Calculated properties

PBEsol on HSE06 geometries gives the fluorine–hafnium complex (FO–HfAl) in α-alumina (space group R-3c, rhombohedral) (charge +1, spin 1/2, about C1 symmetry, nucleus: F with 2 Al at 1.77 to 1.96 Å and 1 Hf at 2.10 Å, part of the defect, 2.1 Å from the atom with the most spin) (remark: in a test radical the isotropic part was over 25% off the all-electron value) an a_iso(¹⁹F) of 342 MHz and an anisotropic ¹⁹F hyperfine constant b (A∥ = a + 2b) of 83.6 MHz.
DD-PBE0 on HSE06 geometries predicts that the fluorine–vacancy complex (FO–VO) in hafnon (hafnium silicate) (charge 0, spin 1/2, about Cs symmetry, nucleus: F with 2 Hf at 2.06 to 2.27 Å and 1 Si at 2.35 Å, part of the defect, 2.35 Å from the atom with the most spin) (remark: this charge is never the stable one) has an a_iso(¹⁹F) of 534 MHz, an anisotropic ¹⁹F hyperfine constant b (A∥ = a + 2b) of 53.2 MHz and a Voronoi spin population of the atom of 0.065 electrons.